AuLaBaSe<sub>2</sub>S (Cmcm, orthorhombic) by HSE06 with spin–orbit coupling → a-axis electrical conductivity per relaxation time σ/τ of the undoped material at 900 K 1.8e-05 ×10¹⁸ per Ω m s, relaxation-time-normalized electrical conductivity of the undoped crystal parallel to the b axis at 900 K 9.8e-06 ×10¹⁸ per Ω m s, intrinsic c-axis conductivity per unit relaxation time (σ<sub>c</sub>/τ) at T = 900 K 6.7e-06 ×10¹⁸ per Ω m s
TaSe4Cl6 (P-1) by r2SCAN+rVV10 → effective mass of electrons 4.30 m_e
Tl<sub>2</sub>Rb<sub>2</sub>Se<sub>3</sub> (C2/m, monoclinic) by r2SCAN+rVV10 shifted to the HSE06 gap → real part of the complex refractive index at 589 nm 1.90
ZnPt<sub>2</sub>V (I4/mmm, tetragonal) by r2SCAN with spin–orbit coupling → m<sub>L</sub>(V) with the spin axis along [0 1 0.47] 0.033 Bohr magnetons, m<sub>L</sub>(Pt) with the spin axis along [0 1 0.47] 0.007 Bohr magnetons, orbital contribution to the V magnetic moment with spins oriented along the a axis 0.032 Bohr magnetons, orbital contribution to the Pt magnetic moment with spins oriented along the a axis 0.005 Bohr magnetons
Sr<sub>3</sub>GeO (Pnma, orthorhombic) by HSE06 with spin–orbit coupling → relaxation-time-normalized electrical conductivity of the undoped crystal parallel to the b axis at room temperature 1.7e-06 ×10¹⁸ per Ω m s
HgLiI (Cmcm, orthorhombic) by r2SCAN+rVV10 → electric field gradient V<sub>zz</sub> at Li 0.019 ×10²¹ V/m², asymmetry parameter of the electric field gradient at Li 0.01, Li quadrupolar coupling magnitude 0.018 MHz, highest nuclear quadrupole resonance frequency of lithium 0.009 MHz, electric field gradient V<sub>zz</sub> at Hg -12.5 ×10²¹ V/m², asymmetry parameter of the electric field gradient at Hg 0.89
Sc<sub>2</sub>CF<sub>2</sub> (P-3m1, trigonal), antisite fluorine on the carbon sublattice (F<sub>C</sub>), in the growth limit that most favours this defect by r2SCAN+rVV10 with HSE06 band edges (remark: further charges may be stable) → formation energy with the Fermi level at midgap -0.86 eV
Au<sub>3</sub>Ag<sub>2</sub>Pt<sub>2</sub> (C2/m, monoclinic) by DFT (r2SCAN) → electric field gradient V<sub>zz</sub> at Pt 1.28 ×10²¹ V/m², asymmetry parameter of the electric field gradient at Pt 0.37
MoZrO<sub>5</sub> (C2/c, monoclinic) by DFT (r2SCAN) → dimensionless Fröhlich hole–phonon coupling constant 6.76
IrSc<sub>6</sub>Sb<sub>2</sub> (P-62m, hexagonal) by DFT (r2SCAN) → Curie point temperature 153 K, MFA critical temperature T<sub>c</sub> 251 K, paramagnetic Curie–Weiss temperature 251 K
Au<sub>2</sub>RuLa<sub>8</sub>C (P-1, triclinic) by DFT (r2SCAN) → electric field gradient V<sub>zz</sub> at Au -11.0 ×10²¹ V/m², asymmetry parameter of the electric field gradient at Au 0.03
CrMo (Pm-3m, cubic) by DFT (r2SCAN) → Curie point temperature 502 K, MFA critical temperature T<sub>c</sub> 539 K, paramagnetic Curie–Weiss temperature 539 K, spin-wave bandwidth 475 meV